Calculated properties

Compound, Case, Functional, Remark, Result
Pca2₁ Hf₀.₅Zr₀.₅O₂ with Mg on 6.25% and Ta on 12.5% of the cation sites, "stress-free, one Hf₁₃Zr₁₃Ta₄Mg₂O₆₄ SQS, monodomain, 1 = long axis, 3 = polarization direction with fluorite as the nonpolar reference", HSE06, not checked against measurements, "33 component of the piezoelectric strain tensor d -1.9 pm/V; 31 component of the piezoelectric strain tensor d -7.4 pm/V; 32 component of the piezoelectric strain tensor d -1.5 pm/V; 15 component of the piezoelectric strain tensor d -5.2 pm/V; 24 component of the piezoelectric strain tensor d 6.2 pm/V; effective thin-film piezoelectric constant d33,f, clamped in plane, along c -3.88 pm/V"
gas-phase ligand exchange Mo((CH3)3CN)2(N(CH3)2)2 + Al(CH3)3 → Mo((CH3)3CN)2(N(CH3)2)(CH3) + Al(N(CH3)2)(CH3)2, -, ωB97X-D3(BJ), -, interatomic distance R(Mo-C) of the newly created bond in the first product 2.13 angstrom; Mayer bond index for the Mo-C bond formed in the first product 1.10; partial atomic charge (Hirshfeld) on Mo in product 1 0.73 e; distance between the newly bonded Al and N atoms in the second product 1.78 angstrom; Mayer bond order of the new Al-N bond in the second product 1.14; Hirshfeld charge at the Al center of the second product 0.57 e
vitreous Nb₂O₅, "one Kr atom, at one cell's bottleneck, in a ring of 7 Nb and 7 O atoms, centred 1.97 Å from the nearest atom of the undisturbed glass, closest contact Kr to O 2.72 Å", r²SCAN on r²SCAN+rVV10 geometries, not checked against measurements; a learned potential made the glass; bonds of the glass change, "ETS − E_gas for permeation (TS: highest point of the easiest path through the glass, gas: free-gas reference state) 3.35 eV; migration barrier from the lowest-energy site to the highest saddle point on the most favorable path through the glass 2.47 eV"
amorphous Ga-Zn oxide (Ga:Zn = 1:5), "Zn atom (bonded to 4 O at 1.89 to 2.20 Å), defect-free, quenched sample 3", HSE06 on r²SCAN geometries, "such values missed their lab check; a learned potential made the glass; the sign means little, as η is near 1", ⁶⁷Zn quadrupolar coupling constant C_Q 28.7 MHz
baddeleyite (zirconia), "complex of a carbon substitutional on oxygen and a silicon substitutional on zirconium, charge -2, at a 4-fold site of O, C1 symmetry, atom: the defect's C, with 1 Si, 3 Zr and 3 O as neighbours", r²SCAN, the structure may be metastable in r2SCAN, maximum eigenvalue of the atom's 3×3 on-site Hessian block (all other atoms frozen) 26.5 eV/Å²; second-largest eigenvalue of the single-atom Hessian (all other atoms frozen) 16.3 eV/Å²; smallest eigenvalue of the on-site force-constant matrix with all other atoms held fixed 13.6 eV/Å²
interstitial H near the HfO₂/Ga-terminated GaAs(001) interface, "0.1 Å into the GaAs from interface 2, the lower cation-terminated (001) face of GaAs against HfO2, bonded to 1 O at charge +1, bonded to 1 Ga + 1 Hf at charge -1", HISS, one site in one model; the same calculation in HSE06 missed its lab check, energy of the +1/-1 transition level relative to the valence-band edge of GaAs 1.23 eV
AlN(0001) with a 3:4 ratio of adsorbed F to top-layer Al, "surface Al atom (bonded to 3 N and F; 1.8 Å below the adsorbate-free surface's top heavy atom; one of 2 alike) beside intact adsorbed HBr, surface coverage 1.00 nm⁻²", r²SCAN ΔSCF on r²SCAN+rVV10 geometries, "its lab check passed, but had no case like this; the slab has an unscreened polarization field; at best metastable, as a reacted form is lower; a bond of the surface opens", final-state component of the Al 2p3/2 CLS (referenced to the substrate line) 0.29 eV
the reactant complex of the gas-phase protolysis RhCl(PF3)2 + HN(CH3)2 → Rh(N(CH3)2)(PF3)2 + HCl, singlet, ωB97X-D3(BJ), -, Rh–Cl separation for the bond that undergoes scission in the reaction 2.34 angstrom; Rh-Cl Mayer bond order (bond broken by the reaction) 0.72; H–N separation for the bond that undergoes scission in the reaction 1.02 angstrom; H-N Mayer bond order (bond broken by the reaction) 0.92; d(Rh–N) for the bond formed by the reaction 2.15 angstrom; Mayer bond index of the Rh-N bond that the reaction creates 0.42
Sb₂Te₃ (antimony telluride), "Te recoil, tetradymite structure, recoil atom with 6 Sb bonds, 140-atom supercell at 0 K, r2SCAN+rVV10 equilibrium lattice, kicked along [0.66 -1 0.34 -0.02], 48° off the nearest bond, line of flight 0.9 Å from the Te atom 4.2 Å ahead, one trajectory, recoil energy 15.7 eV", RPBE on r²SCAN geometries, not checked against measurements, excess potential energy ΔE_pot over the pristine lattice at the trajectory's highest-energy snapshot 10.92 eV
gaseous Ga(EtCp), name: (ethylcyclopentadienyl)gallium, G0W0@ωB97X-D3(BJ)//ωB97X-D3(BJ), -, "binding energy of occupied level 1, counted from the highest, with levels of like energy grouped 8.5 eV"
protonolysis reaction WBr₅ + (CH₃)₂NNH₂ → W(CH₃N(CH₃)NH)Br₄ + HBr in the gas phase, -, ωB97X-D3(BJ), -, reaction entropy change ΔS at 298 K and a pressure of 1 bar -35.2 J/(mol K); ZPE contribution to the enthalpy of reaction -12.0 kJ/mol
2H-MoS2 (P63/mmc) with Ti on 12.5% of the Mo sites (2.3×10²¹ cm⁻³), "bulk layered crystal, periodic array of neutral dopants, at the undoped r2SCAN+rVV10 lattice, no spin-orbit coupling", r²SCAN on r²SCAN+rVV10 geometries, not checked against measurements, "VBM shift upon doping, with host-core alignment 0.433 eV; unfolded spectral weight of the valence band maximum 79 %; percentage contribution of titanium to the valence band maximum (VBM) 14 %; CBM shift upon doping, with host-core alignment 0.147 eV; remaining spectral weight at the bottom of the conduction band 89 %; Ti share of the CB edge 1.7 %"